First-principles data

compound  space group  case  theory  remark  result
monoclinic In4HfTiSe6  Pm, #6  -  MN15  doubtful: it includes the strain energy of another functional's geometry  energy of mixing ΔE_mix (reference states: In2TiSe3 and In2HfSe3, both in space group P21/m) 1.473 meV per atom
orthorhombic In3Te(001) slab  Pnma, #62  6.5 Å thick film  DFT (LDA)  doubtful: it includes the strain energy of another functional's geometry  E_surf 0.35 J/m2
trigonal BaV2F6(11-20) slab  P-31m, #162  5.5 Å thick film  DFT-PBEsol  not the ground state  net magnetization 0.67 μ_B/atom
Ti3InS6  R-3  -  DFT-PBEsol  -  density of states within about 0.2 eV of the Fermi energy 0.400 states/eV per atom; G_Hill 22.70 GPa; VRH Young's modulus 52.79 GPa; second-order elastic constant C11 116.9 GPa; second-order elastic constant C12 23.88 GPa; second-order elastic constant C13 5.66 GPa